Formula	Symmetry	Case	Theory	Remark	ΔE<sub>f</sub> [eV]
MgSiAs<sub>2</sub>	R-3m	neutral Li at an interstitial site (Li<sub>i</sub>), 52-atom cell, μ<sub>i</sub> = μ<sub>i</sub>(pure element)	revTPSS	doubtful: it includes the strain energy of another functional's geometry	-0.07